Simulation summary

Cu2Ag3In4 in C2/m by r²SCAN -> C$_{abs}$/V of a small sphere in water (400–700 nm) 14 μm²/μm³, C$_{abs}$/V of a small sphere in water (700–1350 nm) 2.6 μm²/μm³
La2RuPdC in P4/mmm, No. 123 by r²SCAN -> C$_{abs}$/V of a small sphere in water (400–700 nm) 21 μm²/μm³, C$_{abs}$/V of a small sphere in water (700–1350 nm) 7.0 μm²/μm³
Ca2Ni4Ge3P in P4mm by r²SCAN -> C$_{abs}$/V of a small sphere in water (400–700 nm) 20 μm²/μm³, C$_{abs}$/V of a small sphere in water (700–1350 nm) 9.2 μm²/μm³
intermetallic Co$_{2}$ZnAl$_{3}$ in P4/mmm by r²SCAN -> C$_{abs}$/V of a small sphere in water (400–700 nm) 15 μm²/μm³, C$_{abs}$/V of a small sphere in water (700–1350 nm) 4.1 μm²/μm³
rhodium telluride (Rh$_{3}$Te$_{2}$) in Cmcm by r²SCAN -> C$_{abs}$/V of a small sphere in water (400–700 nm) 15 μm²/μm³, C$_{abs}$/V of a small sphere in water (700–1350 nm) 5.1 μm²/μm³
Y4Pt3Cu in Pmm2 by r²SCAN -> C$_{abs}$/V of a small sphere in water (400–700 nm) 21 μm²/μm³, C$_{abs}$/V of a small sphere in water (700–1350 nm) 6.6 μm²/μm³
intermetallic Y$_{2}$Ru$_{2}$In in P4/mbm by r²SCAN -> C$_{abs}$/V of a small sphere in water (400–700 nm) 12 μm²/μm³, C$_{abs}$/V of a small sphere in water (700–1350 nm) 3.8 μm²/μm³
nickel germanide (Ni$_{7}$Ge$_{4}$) in Imm2 by r²SCAN -> C$_{abs}$/V of a small sphere in water (400–700 nm) 21 μm²/μm³, C$_{abs}$/V of a small sphere in water (700–1350 nm) 5.4 μm²/μm³